First-principles data

Task: estimate the G0W0@ωB97X-D3(BJ)//ωB97X-D3(BJ) result for gaseous B(SMe)3 (name: tris(methanethiolato)borane) (remark: not checked against measurements).
Answer: IE of occupied level 10, numbered from the top with degenerate levels merged 20.4 eV, IE of occupied level 11, numbered from the top with degenerate levels merged 21.4 eV, IE of occupied level 12, numbered from the top with degenerate levels merged 24.1 eV and IE of occupied level 13, numbered from the top with degenerate levels merged 24.7 eV